DFT results

At the HSE06 hybrid DFT level, F4KMnNa in Amm2 shows a magnetic moment of 0.00 μB per atom. According to PET-OMat-S (machine-learned potential), B6N5P in R3 has a cell volume per atom of 6.9 A^3/atom.